Computed values

ZrPtPdIn (F-43m) by GGA-PBEsol (remark: without LO-TO splitting) -> highest phonon wavenumber at q = 0 (without LO–TO splitting) 167 cm-1
CoTiRhSe4 (Cm) by MACE-MPA-0 (machine-learned potential) (remark: without LO-TO splitting) -> highest phonon wavenumber at q = 0 (without LO–TO splitting) 265 cm-1
LaYBi2 (R-3m) by GGA-PBEsol (remark: without LO-TO splitting) -> highest phonon wavenumber at q = 0 (without LO–TO splitting) 158 cm-1
CoNiZnGe (F-43m) by MACE-MPA-0 (machine-learned potential) (remark: without LO-TO splitting) -> highest phonon wavenumber at q = 0 (without LO–TO splitting) 197 cm-1
PdNiSn2 (P-3m1) by GGA-PBEsol (remark: without LO-TO splitting) -> highest phonon wavenumber at q = 0 (without LO–TO splitting) 246 cm-1
CoPS (Pca21) by SevenNet-0 (machine-learned potential) (remark: without LO-TO splitting) -> highest phonon wavenumber at q = 0 (without LO–TO splitting) 362 cm-1
Mg3Zn2Sn (P4/mmm) by GGA-PBEsol (remark: without LO-TO splitting) -> highest phonon wavenumber at q = 0 (without LO–TO splitting) 237 cm-1
NaAgIn2Te4 (I-42m) by PET-OMat-S (machine-learned potential) (remark: without LO-TO splitting) -> highest phonon wavenumber at q = 0 (without LO–TO splitting) 177 cm-1